{"formula": "monoclinic Ag3ZnF6", "sg": "P2_1/c", "xc": "r2SCAN meta-GGA", "C11 [GPa]": 89.4, "C12 [GPa]": 75.6, "C13 [GPa]": 59.8, "C22 [GPa]": 109, "C23 [GPa]": 59.4, "C33 [GPa]": 86.5}
{"formula": "monoclinic Ba3ScMo2O9", "sg": "Cm", "xc": "r2SCAN+U", "C11 [GPa]": 276, "C12 [GPa]": 91.2, "C13 [GPa]": 98.5, "C22 [GPa]": 292, "C23 [GPa]": 93.4, "C33 [GPa]": 280}